Compound	System	Functional	Remark	Migration barrier parallel to [010] [eV]	Activation energy for diffusion along [010] (formation + migration), stoichiometric crystal at 300 °C [eV]	Migration barrier across [010] [eV]	Activation energy Q for diffusion transverse to [010], formation plus migration, at exact stoichiometry and 300 °C [eV]
the Al vacancy on Al-terminated D022 Al3V(101)	ideal cut, lowest-energy termination	DFT (r2SCAN)	this method missed its lab check on pure metals' adatoms; a lower form of the defect may exist; uses lower magnetic states in which it wasn't relaxed; this ideal face wouldn't be stable in equilibrium	0.62	0.94	0.93	1.25